Computed values

Within DFT-r2SCAN, Al3 Ga7 Ge13 Sr4 (No. 218) is found to have a ρ of 5.09 g/cc, an energy relative to competing phases of 35 meV per atom, a cohesive energy of 3.58 eV atom⁻¹ and a DOS at the Fermi level of 0.47 per eV per atom.